r²SCAN run on Ta3Nb2Ir15 (R-3m, No. 166) finished: B_0 = 347 GPa
r²SCAN run on Rh3Sn (Pmmn, No. 59) finished: density = 11.73 g/cc, E_hull (compound itself excluded from the hull) = 45 meV atom⁻¹, cohesive energy of the solid = 5.14 eV per atom, DOS at E_F = 0.98 per eV per atom
DD-RSH-CAM with spin-orbit coupling run on K4CdO3 (Imm2, No. 44) finished: theoretical E_g^dir − E_g (DD-RSH-CAM) = 0.11 eV
r²SCAN+U run on HgSc5Cr5F30 (Amm2, No. 38) finished: formation enthalpy = -3.5 eV per atom
r²SCAN+rVV10 run on RePdP2 (Pmn21, No. 31) finished: cell volume per atom = 14 Å³/atom
r²SCAN run on AlTa3N6 (P21/m, No. 11) finished: density = 11.08 g/cc, E_hull (compound itself excluded from the hull) = 258 meV atom⁻¹, cohesive energy of the solid = 6.71 eV per atom, DOS at E_F = 0.05 per eV per atom
a fit to the RPA's screening (on r²SCAN's bands) run on BaCl2 (P63/mmc, No. 194) finished: screening parameter μ = 1.32 Å⁻¹
r²SCAN run on Ni2Al5 (C2/c, No. 15) finished: density = 4.23 g/cc, E_hull (compound itself excluded from the hull) = 46 meV atom⁻¹, cohesive energy of the solid = 4.32 eV per atom, DOS at E_F = 0.27 per eV per atom
the relaxation of a second structure type (r²SCAN) run on SrI2-type CaCl2 finished: theoretical E_g^KS(rutile phase) − E_g^KS(initial phase) = -0.22 eV, relative change in volume on going to the rutile phase = 13.7 %
r²SCAN+rVV10 run on FeSe2 (P-3m1), (0001) surface finished: surface energy per unit area = 0.2 J m-2
r²SCAN+rVV10 run on CaAlO(AsO4) (C2/c, No. 15) finished: magnetic moment per atom = 0.0 μB per atom
r²SCAN+rVV10 run on Ta4Ni7Ir7Se2 (Immm, No. 71) finished: cell volume per atom = 15 Å³/atom
r²SCAN+DMFT at 600 K with a fixed double counting run on Li2Sc4HfV2N8 (P3m1), double counting: fixed, bands: r2scan, kelvin: 600 finished: DMFT magnetic-ion character of the band-edge states (lesser of the two edge values, 0 if there is no gap or a broad band defines it) = 0.00 %
r²SCAN+rVV10 run on La2TiAu4O2 (P21/m, No. 11) finished: cell volume per atom = 19 Å³/atom
r²SCAN+U+rVV10 run on Sn2VO6 (Pmn21, No. 31) finished: density = 6.29 g/cc, E_hull (compound itself excluded from the hull) = 19 meV atom⁻¹
r²SCAN run on V3Se4 (P63/m, No. 176), (10-10) surface plane finished: surface energy per unit area = 0.6 J m-2
r²SCAN+rVV10 run on BiNb2O7 (Cc) finished: formation enthalpy = -2.4 eV per atom
r²SCAN run on YScS3 (Pnma) (remark: the crystal is unstable) finished: negative of the reaction energy for O2 uptake = 5.75 eV per molecule
r²SCAN+U run on NiCoScF7 (P21/c, No. 14) finished: cell volume per atom = 12 Å³/atom
r²SCAN run on WRe2C2 (P63/mmc), (10-13) surface finished: work function Φ = 4.8 eV
r²SCAN+U+rVV10 run on Mn2WO7 (C2/c, No. 15) finished: density = 6.76 g/cc, E_hull (compound itself excluded from the hull) = 55 meV atom⁻¹
r²SCAN run on Ca5Bi6NiO12Cl6 (Pm, No. 6) finished: B_0 = 38 GPa
HSE run on BaLaMnF7 (P21/c, No. 14) (remark: the magnetic order is undecided) finished: largest site-resolved magnetic moment = 4.27 Bohr magnetons, J_s = 0.39 T, energy by which FM order is favored over the best competing order = 0.0 meV per magnetic atom
r²SCAN+rVV10 run on SnOS (Pnma, No. 62) finished: density = 4.93 g/cc, cohesive energy of the solid = 4.20 eV per atom; vs observed: SnOS (phase not stated): density 5.31 g/cm³ (experimental, not X-ray)
r²SCAN+U run on Ti3O2 (I4/mmm, No. 139) finished: magnetic moment per atom = 0.0 μB per atom
r²SCAN run on YAl3O6 (Pc, No. 7) finished: density = 4.68 g/cc, cohesive energy of the solid = 6.50 eV per atom
r²SCAN+rVV10 run on GeIrF8 (C2/c) finished: cell volume per atom = 12 Å³/atom
GGA-PBEsol run on CoPd6AuSe4S4 (P-4, No. 81), (110) surface plane finished: surface energy per unit area = 0.7 J m-2
r²SCAN run on AlB8 (P-1) finished: magnetic moment per atom = 0.0 μB per atom
r²SCAN+rVV10 run on Ga2SbAs3 (Cm, No. 8) finished: formation enthalpy = -0.2 eV per atom
r²SCAN run on CeTiGe2 (P4/mmm, No. 123) finished: cell volume per atom = 21 Å³/atom
r²SCAN+U run on Fr2NiFeO4 (P21/m) finished: largest site-resolved magnetic moment = 3.61 Bohr magnetons, J_s = 0.00 T, energy by which FM order is favored over the best competing order = -379 meV per magnetic atom